tetragonal Sb2CrO2S3 [I4/mmm, No. 139] by BEEF-vdW -> density of states N(E) averaged over approximately EF ± 0.2 eV 0.619 states/eV per atom, spin polarisation near the Fermi level 31.31 %, maximum atom-resolved spin moment 2.950 μ_B
CaMg2AsP [P-3m1], 2 + 2 superlattice by PBEsol -> mean clamped-ion dielectric constant 8.643, lattice thermal conductivity at room temperature, averaged over x, y and z 4.997 W/m-K, κL perpendicular to c at room temperature 5.578 W/m-K, κL along the c axis at room temperature 3.836 W/m-K, mean phonon thermal conductivity κph at room temperature, excluding phonon-isotope scattering 5.058 W/m-K, static refractive index n(0) averaged over directions 2.940
rhombohedral ScLaO3 [R3c, No. 161] by PBEsol -> E_f -3.62 eV atom⁻¹
monoclinic TaLuO4 [P2/c, No. 13], [010] axis strained uniaxially by +1.6% by r2SCAN (remark: without LO-TO splitting) -> highest optical phonon frequency at Γ 821 cm-1
CuTaAl6 [P4/mmm] by HSE06 -> density of states N(E) averaged over approximately EF ± 0.2 eV 0.409 states/eV per atom
tetragonal ZnFr2F4 [I4/mmm, No. 139] by PET-MAD-S 1.6 (machine-learned potential) -> E_f -2.82 eV atom⁻¹
LaAt3 [Cmcm] by PET-MAD-S 1.6+D3(BJ) (machine-learned potential) -> K0 25 GPa
MgTe [F-43m], +2.25% shear strain between [001] and [110] by r2SCAN -> lowest zone-centre optic mode frequency (negative when imaginary) 237.4 cm-1, mean clamped-ion dielectric constant 4.960, static refractive index n(0) averaged over directions 2.227
tetragonal Al3PtPd2 [P4/mmm, No. 123] by SOGGA -> E_f -0.91 eV atom⁻¹
cubic Kr [Pm-3n, No. 223] by LDA (remark: without LO-TO splitting) -> highest optical phonon frequency at Γ 100 cm-1
tetragonal Al2ScN3 [I-4m2, No. 119] by WC -> atomic volume 11.7 Å3/atom
Sc5In3N8 [Pmmm] by PBEsol -> atomic volume 11.7 Å3/atom
Ta3MoZn2C2 [P3m1] by PBEsol -> K0 196 GPa
L21 AlCo2Mn by LDA -> density of states N(E) averaged over approximately EF ± 0.2 eV 0.556 states/eV per atom, avg. Fermi velocity vF 1.563 10⁵ m/s, spin polarisation near the Fermi level 84.53 %, maximum atom-resolved spin moment 2.495 μ_B
rhombohedral ordered In0.5Ga0.5N [R3m, No. 160], 16 GPa by r2SCAN -> lattice constant a 3.260 Å, c-axis lattice parameter 16.20 Å, crystallographic density Dx 7.099 g/cm^3, mean NN distance 1.945 Å, d_min(In–first shell) 2.060 Å, maximum first-shell In–neighbour separation r_max 2.113 Å
tetragonal Ru3Hf5 [P4/mmm, No. 123] by MACE-MPA-0 (machine-learned potential) -> lowest zone-centre optic mode frequency (negative when imaginary) 43.16 cm-1
monoclinic Tl2YLaTe3S [Pm, No. 6] by LDA (remark: doubtful) -> effective mass of electrons 0.75 m₀
rhombohedral Mo2Si3C5 [R3m, No. 160], [0001] axis strained uniaxially by -1.5% by HSE06 -> atomic volume 11.1 Å3/atom
Au2Ga2SSe3 [C2] by rev-vdW-DF2 -> atomic volume 23.8 Å3/atom
tetragonal In5Li [P4/mmm, No. 123] by PET-OMat-S (machine-learned potential) -> atomic volume 25.0 Å3/atom
tetragonal AuV [P4/mmm, No. 123] by optB86b-vdW -> E_f 0.05 eV atom⁻¹
cubic C [Fd-3m, No. 227], [110] axis strained uniaxially by -1% by PET-OMat-S (machine-learned potential) -> strain-induced change in total energy 2.092 meV atom⁻¹, uniaxial stress (tension positive) -11.55 GPa
rhombohedral MoV2TaO6 [R3, No. 146], 7.5 GPa by r2SCAN (remark: doubtful; without LO-TO splitting) -> highest optical phonon frequency at Γ 714 cm-1
trigonal SnZrC2 [P3m1, No. 156] by GLLB-SC (remark: doubtful) -> hole effective mass mh* harmonically averaged over directions 0.872 m₀
hexagonal AlAuNb [P6_3/mmc, No. 194] by PBEsol -> room-temperature resistivity 54.9 uOhm cm
LiMn3S4F2 [P-3m1], +1% uniaxial strain along [11-20] by HSE06 -> calculated band gap Eg 0.00 eV
tetragonal AuCs5O2Se [P4/mmm, No. 123] by r2SCAN+D4 -> calculated band gap Eg 1.44 eV
tetragonal Al6Cu2RuFe3 [I4mm, No. 107] by PET-OMat-S (machine-learned potential) -> E_f -0.37 eV atom⁻¹
Sr5MgN2Sb2 [I4/mmm] by HSE06 (remark: doubtful: the cell and its end members may not have kept one structure) -> ΔE_mix vs. Pm-3m Sr3NSb and Pm-3m Mg3NSb 13.49 meV atom⁻¹
FeCuAl [P4/nmm] by r2SCAN -> atomic volume 12.3 Å3/atom
rhombohedral ordered MgS0.5Te0.5 [R3m, No. 160] by r2SCAN -> crystallographic density Dx 3.115 g/cm^3, mean NN distance 2.539 Å, lattice constant a 4.269 Å, c-axis lattice parameter 21.10 Å, d_min(Mg–any atom) 2.444 Å
tetragonal TaHf3C4 [P4/mmm, No. 123] by MS1 -> atomic volume 12.0 Å3/atom